Task: estimate the HSE06 result for Suzuki-type FeNa6Cl8.
Answer: calculated E_g (direct) 3.96 eV

Q: What does r2SCAN+U give for Ti2Mn2O7 [C2/m, no. 12]?
A: The m_e* (DOS) is 1.2 m_e, the effective density of states at the conduction band edge at room temperature is 3.5e+19 cm^-3, the ΔE to next CB (same spin) is 0.96 eV, the energy of the opposite-spin conduction band minimum above the CBM is 2.30 eV, the hole effective mass is 1.9 m_e and the effective hole mass for density of states calculations is 1.3 m_e.

Q: What does HSE06 give for UCe2Ca3As6 [C2/m, no. 12]?
A: The calculated VBM–CBM gap is 0.0 eV.

Q: What does r2SCAN+rVV10 give for Ga2CuRbCl8 [P-3, no. 147]?
A: The average electron effective mass is 0.50 m_e.

Task: estimate the r2SCAN result for trechmannite (AgAsS2).
Answer: bulk/shear modulus ratio 2.38, longitudinal sound velocity v_L 3.30 km s⁻¹, transverse sound velocity 1.71 km s⁻¹, average elastic wave velocity v_m 1.92 km s⁻¹, Debye temperature θ_D 203 K and κ_L,min 0.47 W/(m·K)

Q: What does HSE06 give for HfGdF7 [P21, no. 4]?
A: The calculated VBM–CBM gap is 9.2 eV.

Q: What does r2SCAN shifted to the HSE06 gap give for Re3S4Cl [P21/c, no. 14]?
A: The long-wavelength refractive index is 2.83, the electronic contribution to the dielectric constant is 8.02, the real part of the complex refractive index at 589 nm is 3.12, the Δn (long-wavelength limit) is 0.176, the refractive-index anisotropy at 589 nm is 0.278 and the photon energy at which the direct absorption coefficient reaches 1 μm⁻¹ is 2.62 eV.

Q: What does r2SCAN give for SnHf4AsN2 [P-6m2, no. 187] (remark: metallic, and in good metals electrons carry most of the heat)?
A: The κ_e (Wiedemann–Franz, 300 K) is 34 W/(m·K), the bulk/shear modulus ratio is 1.81, the longitudinal sound velocity v_L is 4.96 km s⁻¹, the transverse sound velocity is 2.80 km s⁻¹, the average elastic wave velocity v_m is 3.11 km s⁻¹, the Debye temperature θ_D is 368 K and the κ_L,min is 0.93 W/(m·K).

Task: estimate the r2SCAN result for W5VTa4 [P4/mmm, no. 123].
Answer: nearest-neighbour V–W distance 2.71 Å and nearest-neighbour Ta–W distance 2.78 Å

Q: What does r2SCAN+rVV10 give for Y4SiTe3 [Cmmm, no. 65]?
A: The DOS(E_F) (with SOC) is 0.39 per eV per atom.

Q: What does r2SCAN give for Ga3Pt5 [Pbam, no. 55]?
A: The ω_p is 3.86 eV, the rms electron group velocity at E_F is 5.43 ×10⁵ m/s, the ρ_0λ product is 19.5 ×10⁻¹⁶ Ω m², the min. plasma freq. is 3.26 eV, the plasma frequency along the direction where it is highest is 4.50 eV and the best-axis ρλ is 15.6 ×10⁻¹⁶ Ω m².

Task: estimate the r2SCAN result for TaTiCa2N4 [P2/m, no. 10].
Answer: elastic stiffness constant C46 11.1 GPa

Q: What does r2SCAN give for Zn5Y2Ge [Cmcm, no. 63]?
A: The electronic density of states at the Fermi level N(E_F) is 0.34 per eV per atom.

Task: estimate the r2SCAN result for PuKO4 [C2/c, no. 15].
Answer: calculated VBM–CBM gap 1.8 eV

Task: estimate the r2SCAN+U result for TlFeBr2F [P4/mmm].
Answer: valence-band hole effective mass within the ab plane 0.51 m_e and hole effective mass along c 0.54 m_e

Q: What does r2SCAN+U+rVV10 give for CrBr3 [R-3]?
A: The average atomic basin volume of chromium from Bader analysis is 10.1 Å^3 and the average atomic basin volume of bromine from Bader analysis is 32.1 Å^3.

Task: estimate the r2SCAN+U result for Ni3Fe2SbP6O24 [R3, no. 146].
Answer: ΔH_f -2.0 eV atom⁻¹

Q: What does r2SCAN give for Bi2YO4Se [P4/mmm, no. 123]?
A: The mean atomic volume is 17 A^3/atom.

Q: What does r2SCAN give for LiLaCd2O4 [Cmcm]?
A: The average electron effective mass is 0.32 m_e.

Task: estimate the r2SCAN result for FeBaAsO [P4/nmm, no. 129].
Answer: As 4p orbital occupancy per atom 4.1, E_F-referenced center of mass of the occupied As 4p partial DOS -2.99 eV, O 2p orbital occupancy per atom 5.3 and E_F-referenced center of mass of the occupied O 2p partial DOS -1.17 eV

Q: What does r2SCAN give for VMnP2 [Pmc21] (remark: metallic, and in good metals electrons carry most of the heat)?
A: The bulk/shear modulus ratio is 0.84, the longitudinal sound velocity v_L is 6.15 km s⁻¹, the transverse sound velocity is 4.17 km s⁻¹, the average elastic wave velocity v_m is 4.55 km s⁻¹, the Debye temperature θ_D is 564 K and the κ_L,min is 1.4 W/(m·K).

Q: What does r2SCAN+rVV10 shifted to the HSE06 gap give for C17H12N2O4 [P-1, no. 2]?
A: The photon energy at which the direct absorption coefficient reaches 1 μm⁻¹ is 2.84 eV, the calculated offset of the absorption onset above the band gap is 0.08 eV, the photon energy at which the direct absorption coefficient reaches 10 μm⁻¹ is 3.89 eV, the 589 nm absorption coefficient due to k-conserving transitions is 0.00 per μm and the limiting efficiency of a 0.5-micrometre-thick solar cell based on the direct absorption spectrum is 3.9 %.

Task: estimate the HSE06 result for CdPuO6H2 [P1, no. 1].
Answer: calculated E_g (direct) 2.54 eV, calculated band gap including spin-orbit coupling 2.15 eV and calculated lowest direct energy gap with spin–orbit effects 2.17 eV

Q: What does r2SCAN give for CuIrTiSc [F-43m, no. 216]?
A: The reflectance dip wavelength is 460 nm and the minimum reflectance of the dip is 31 %.

Task: estimate the r2SCAN result for Sn2AuCa3 [P4/mmm, no. 123].
Answer: Au 5d orbital occupancy per atom 9.8, E_F-referenced center of mass of the occupied Au 5d partial DOS -4.69 eV, Sn 5s orbital occupancy per atom 1.7, E_F-referenced center of mass of the occupied Sn 5s partial DOS -7.10 eV, Sn 5p orbital occupancy per atom 3.5 and E_F-referenced center of mass of the occupied Sn 5p partial DOS -1.94 eV

Q: What does r2SCAN give for PtCaSr2Ba [P4/mmm, no. 123]?
A: The Ba atomic magnetic moment μ(Ba) is 0.08 μ_B.

Task: estimate the r2SCAN + spin-orbit coupling result for Tl2YGaCl6 [R-3].
Answer: hole-band spin splitting 0.00 meV, α (VB spin splitting) 0.00 eV Å, conduction-band spin splitting 0.00 meV and spin-splitting coefficient α_CB 0.00 eV Å

Task: estimate the r2SCAN+rVV10 result for Ac2GeBr2 [P-3m1, no. 164].
Answer: average electron effective mass 0.39 m_e

Q: What does r2SCAN give for V5GeSi2 [I4/mcm, no. 140]?
A: The worst-axis ρ_0λ is 17.7 ×10⁻¹⁶ Ω m².

Q: What does r2SCAN give for Al3Pt12Cr [P4/mmm, no. 123]?
A: The Cr-site μ_spin magnitude (incl. SOC) is 3.11 μ_B.

Task: estimate the r2SCAN result for LaPt2Al5 [Immm].
Answer: mean imaginary dielectric constant ε₂ due to interband transitions at wavelengths of 800 to 2500 nm 28

Q: What does r2SCAN give for Zn8AuCa3 [R3m, no. 160]?
A: The ω_p is 4.39 eV, the rms electron group velocity at E_F is 6.14 ×10⁵ m/s, the ρ_0λ product is 16.4 ×10⁻¹⁶ Ω m², the min. plasma freq. is 4.38 eV, the plasma frequency along the direction where it is highest is 4.39 eV and the best-axis ρλ is 16.3 ×10⁻¹⁶ Ω m².